Simulation summary

- TmTa2Ru4Ga (P4/mmm, no. 123): DFT-r2SCAN average volume per atom 15.7 A^3/atom